Task: estimate the DFT-LDA result for 1T-PdSe2.
Answer: softest optical mode frequency at q = 0 (negative if unstable) 117.9 cm⁻¹

Q: What does GGA-PBEsol give for CdBa2Te2F2 (P-4m2, tetragonal) (fixed Ba2ZnTe2F2 cell)?
A: The softest optical mode frequency at q = 0 (negative if unstable) is 50.76 cm⁻¹.